## Ba4SbTe2I (I4/mmm)
GGA-PBEsol results
computed bandgap energy: 0.47 eV

## VO (P4/nmm)
HSE results
computed bandgap energy: 0.00 eV